Formula	Symmetry	System	Theory	Remark	low-frequency dielectric constant	lab value
wurtzite GaN	P63mc	-	DFT-PBEsol	-	10.5	static permittivity = 8.9 (wurtzite, 298 K)
anatase HfO2	I41/amd	-	DFT-PBEsol	-	12.8	HfO2 (phase not stated): static permittivity = 25 (298 K)
hawleyite (cadmium sulphide)	-	(001) biaxial strain, ε = +3%	DFT-PBE	doubtful	10.7	unstrained CdS (P63mc): static permittivity = 8.9 (300 K)
CaPbF4	R-3m	+2% biaxial strain in the (0001) plane	DFT-PBEsol	-	17.1	-